First-principles data

r²SCAN run on amorphous In-Zn oxide (In:Zn = 5:1), O atom (bonded to 4 In; 2.39 Å from the defect) at an O vacancy with one H 4.1 Å away (charge +1; as H on metal; the missing O was bonded to 4 In; the metals nearest to the vacant site are In at 2.2 Å, In at 2.3 Å, In at 2.5 Å, In at 2.7 Å and Zn at 2.9 Å) (remark: such values missed their lab check; a learned potential made the glass) finished: quadrupole coupling C_Q of ¹⁷O = 2.43 MHz, field-gradient asymmetry η = 0.41
LAK on r2SCAN geometries run on amorphous In-Ga-O with In:Ga = 1:2, O atom (bonded to 1 In and 2 Ga; 3.48 Å from the defect) (the lower in coupling of 2 such) at an O vacancy (charge 0; the missing O was bonded to 3 Ga; nearest metals Ga at 1.6 Å, Ga at 2.0 Å, Ga at 2.1 Å, In at 3.3 Å and Ga at 3.4 Å) (remark: such values missed their lab check; a learned potential made the glass; includes a lasting rearrangement of the glass; the sign means little, as η is near 1) finished: quadrupole coupling C_Q of ¹⁷O = -4.33 MHz
r2SCAN with semicore states run on amorphous In-Ga-O with In:Ga = 3:1, O atom (bonded to 3 In and 1 Ga at 1.87 to 2.38 Å), no defects, quench #8 (remark: such values missed their lab check; a learned potential made the glass) finished: quadrupole coupling C_Q of ¹⁷O = 4.36 MHz
HSE06 on r2SCAN geometries run on amorphous multicomponent oxide with In, Ga and Zn cations in a mole ratio of 5:1:6, O atom (bonded to 2 In, 1 Ga and 1 Zn; to 3 In and 1 Zn without the defect; 3.62 Å from the defect) at interstitial H (charge +1; as a hydroxyl; nearest metals Ga at 2.4 Å, In at 2.6 Å, Zn at 2.9 Å, In at 3.1 Å and In at 3.2 Å) (remark: such values missed their lab check; a learned potential made the glass) finished: quadrupole coupling C_Q of ¹⁷O = 2.61 MHz
r2SCAN with semicore states run on amorphous multicomponent oxide with In, Ga and Zn cations in a mole ratio of 4:1:1, O atom (bonded to 2 In, 1 Ga and 1 Zn at 1.94 to 2.22 Å), no defects, quench #7 (remark: such values missed their lab check; a learned potential made the glass; the sign means little, as η is near 1) finished: quadrupole coupling C_Q of ¹⁷O = 2.84 MHz
LAK on r2SCAN geometries run on amorphous multicomponent oxide with In, Ga and Zn cations in a mole ratio of 2:1:3, O atom (bonded to 1 In, 2 Ga and 1 Zn at 1.93 to 2.18 Å), no defects, quench #4 (remark: such values missed their lab check; a learned potential made the glass) finished: quadrupole coupling C_Q of ¹⁷O = -2.11 MHz
LAK on r2SCAN geometries run on amorphous multicomponent oxide with In, Ga and Zn cations in a mole ratio of 1:1:2, O atom (bonded to 4 Zn at 1.95 to 2.03 Å), no defects, quench #8 (remark: such values missed their lab check; a learned potential made the glass) finished: quadrupole coupling C_Q of ¹⁷O = -1.87 MHz
r2SCAN with semicore states run on amorphous In-Zn-O with In:Zn = 1:1, O atom (bonded to 2 In and 2 Zn at 1.97 to 2.36 Å), no defects, quench #6 (remark: such values missed their lab check; a learned potential made the glass) finished: quadrupole coupling C_Q of ¹⁷O = 2.78 MHz
r²SCAN run on amorphous In-Zn-O with In:Zn = 1:2, O atom (bonded to 1 In and 3 Zn; 3.85 Å from the defect) at interstitial H (charge -1; as H on metal; nearest metals Zn at 1.6 Å, Zn at 1.9 Å, In at 2.2 Å, Zn at 3.0 Å and In at 3.4 Å) (remark: such values missed their lab check; a learned potential made the glass; usually not the lowest form at this charge) finished: quadrupole coupling C_Q of ¹⁷O = 1.53 MHz, field-gradient asymmetry η = 0.40
HSE06 on r2SCAN geometries run on amorphous Ga-Zn oxide (Ga:Zn = 2:1), O atom (neighbours Ga at 1.79 Å (which has 4 O), Ga at 1.95 Å (4 O), Zn at 1.99 Å (4 O); 2.53 Å from the defect) at an O vacancy holding one H (charge -1; as H on metal; the missing O was bonded to 3 Ga; nearest metals Ga at 1.5 Å, Ga at 2.0 Å, Zn at 2.7 Å, Ga at 2.8 Å and Zn at 3.4 Å) (remark: such values missed their lab check; a learned potential made the glass; metals trap two of the electrons) finished: quadrupole coupling C_Q of ¹⁷O = 6.11 MHz, field-gradient asymmetry η = 0.53
LAK on r2SCAN geometries run on amorphous multicomponent oxide with In, Ga and Zn cations in a mole ratio of 2:1:2, O atom (bonded to 1 In, 1 Ga and 1 Zn; 3.73 Å from the defect) at an O vacancy holding one H (charge -1; as H on metal; the missing O was bonded to 2 In and 2 Zn; nearest metals In at 2.0 Å, Zn at 2.0 Å, In at 2.1 Å, Zn at 2.3 Å and Ga at 3.4 Å) (remark: such values missed their lab check; a learned potential made the glass; it may ionize in a larger cell; metals trap two of the electrons, and in HSE06 such forms are almost never as stable as charge +1) finished: quadrupole coupling C_Q of ¹⁷O = 3.42 MHz
LAK on r2SCAN geometries run on amorphous multicomponent oxide with In, Ga and Zn cations in a mole ratio of 2:3:1, O atom (bonded to 2 In, 1 Ga and 1 Zn; 3.00 Å from the defect) at interstitial H (charge -1; as H on metal; nearest metals Ga at 1.9 Å, In at 1.9 Å, Ga at 3.0 Å, Ga at 3.2 Å and Ga at 3.3 Å) (remark: such values missed their lab check; a learned potential made the glass; usually not the lowest form at this charge) finished: quadrupole coupling C_Q of ¹⁷O = -4.72 MHz
r²SCAN run on amorphous multicomponent oxide with In, Ga and Zn cations in a mole ratio of 1:4:1, O atom (bonded to 2 Ga and 1 Zn; 3.89 Å from the defect) at an O vacancy (charge +2; the missing O was bonded to 2 Ga and 1 Zn; nearest metals Zn at 2.0 Å, Ga at 2.4 Å, Ga at 3.0 Å, Zn at 3.5 Å and In at 3.6 Å) (remark: such values missed their lab check; a learned potential made the glass) finished: quadrupole coupling C_Q of ¹⁷O = 5.76 MHz, field-gradient asymmetry η = 0.50
r2SCAN with semicore states run on amorphous multicomponent oxide with In, Ga and Zn cations in a mole ratio of 3:1:1, O atom (bonded to 2 In, 1 Ga and 1 Zn at 1.96 to 2.28 Å), no defects, quench #8 (remark: such values missed their lab check; a learned potential made the glass) finished: quadrupole coupling C_Q of ¹⁷O = -1.27 MHz
r²SCAN run on InGaZnO4 (amorphous, quench rate = 3 K/ps), O atom (bonded to 2 In and 1 Ga; 2.87 Å from the defect) at interstitial H (charge +1; as a hydroxyl; nearest metals Ga at 2.5 Å, In at 2.7 Å, Ga at 2.9 Å, In at 3.1 Å and Zn at 3.1 Å) (remark: such values missed their lab check; a learned potential made the glass) finished: quadrupole coupling C_Q of ¹⁷O = 5.17 MHz, field-gradient asymmetry η = 0.25
LAK on r2SCAN geometries run on amorphous In-Ga-O with In:Ga = 1:1, O atom (bonded to 2 In and 1 Ga at 1.80 to 2.18 Å), no defects, quench #6 (remark: such values missed their lab check; a learned potential made the glass) finished: quadrupole coupling C_Q of ¹⁷O = 4.98 MHz